According to mBJ, galena (PbS) (+1% biaxial strain in the (110) plane) has a calculated band gap of 1.15 eV. As measured, unstrained PbS (NaCl type, Fm-3m) has a band gap of 0.42 eV.

At the rVV10 level, hexagonal SiHBr3 (P6_3) shows a lowest optical phonon at the zone centre (negative if imaginary) of 35.35 cm⁻¹.

According to DFT (r2SCAN), monoclinic Al2Ga2S5Se (C2) has a density of 3.943 g/cm³, a mean distance to the nearest neighbour of 2.392 Å, a lattice constant a of 10.71 Å, a lattice constant b of 6.123 Å, a lattice constant c of 6.679 Å and a β of the conventional cell of 123.7 °.

At the PET-MAD-S 1.6 (machine-learned potential) level, monoclinic Ag4Ge2S4TeSe (Cm) (+1% biaxial strain in the (001) plane) shows a volume of 24.7 Å³ per atom.

At the DFT (r2SCAN) level, CrNi3As2 (Ibam) shows a calculated band gap of 0.00 eV.

At the rev-vdW-DF2 level, Zr2TiS2Se4 (P3m1) shows a density of states within about 0.2 eV of the Fermi level of 0.165 states/eV per atom.

At the DFT (PBEsol) level, hexagonal Hf6AlGa (P-6m2) shows a density of states within about 0.2 eV of the Fermi level of 0.771 states/eV per atom.

According to HSE06+D3, TiP2O6F2 (P-3) (at 1 GPa) has a calculated smallest direct gap of 4.580 eV.

At the DFT (PBEsol) level, RhCd3Cu4 (I4/mmm) (on the lattice of RhAu3Cu4) shows a bulk modulus of 172 GPa.

According to hybrid DFT (HSE06), rhombohedral CaTiCl6 (R-3m) has a calculated band gap of 3.45 eV.

At the MACE-MPA-0 (machine-learned potential) level, triclinic BaLaZnNbO6 (P1) shows an energy of formation of -2.83 eV per atom.

At the MACE-MPA-0 (machine-learned potential) level, cubic Ge7Si (P-43m) shows a volume of 22.9 Å³ per atom.

According to DFT (PBEsol), Ba2CoZnO2S2 (P3m1) (on the lattice of Sr2CoZnO2S2) has a net moment of 0.37 μB per atom.

According to DFT (PBEsol), LaLuO3 (Pnma) has a mean electron mass of 1.90 electron masses.

At the optB88-vdW level, orthorhombic MnFeGe (Pmmn) shows a net moment of 1.59 μB per atom.

According to DFT (PBEsol), ReNiSn (P4/nmm) has a volume of 16.4 Å³ per atom.

According to DFT (PBEsol), cubic Fe7Co (Fm-3m) (remark: doubtful) has a density of states within about 0.2 eV of the Fermi level of 1.482 states/eV per atom, a spin polarisation near the Fermi level of -5.79 % and a largest spin moment on one atom of 1.584 μB.

According to hybrid DFT (HSE06), tetragonal MgC4O4 (I4_1/amd) has a calculated smallest direct gap of 5.335 eV.

According to vdW-DF2, rhombohedral SnBiSe3 (R-3) (+1.6% biaxial strain in the (0001) plane) has an energy relative to the unstrained cell of 3.264 meV/atom and a mean in-plane stress, positive in tension of 0.972 GPa.

At the DFT (r2SCAN) level, Cu4Hf2Te5S (Cm) shows an energy of formation of -0.64 eV per atom.

According to PET-OMat-S (machine-learned potential), MoCoNi2Si5 (Imm2) (+1% biaxial strain in the (100) plane) has an energy relative to the unstrained cell of 1.801 meV/atom and a mean in-plane stress, positive in tension of 2.174 GPa.

At the optB88-vdW level, trigonal Pb5Se4Te (P3m1) (remark: doubtful: it includes the strain energy of another functional's geometry) shows an energy of formation of -0.43 eV per atom.

According to hybrid DFT (HSE06), tetragonal CoGe2 (I4/mmm) has a density of states within about 0.2 eV of the Fermi level of 0.389 states/eV per atom, a mean Fermi velocity of 7.202 10⁵ m/s, a shear modulus (Hill average) of 42.58 GPa, a Young's modulus (Hill average) of 115.8 GPa, an energy relative to the I4/mcm structure of 320.5 meV/atom and a Poisson's ratio (Hill average) of 0.359.

At the WC level, FePb (P6/mmm) (spins parallel) shows a volume of 19.6 Å³ per atom.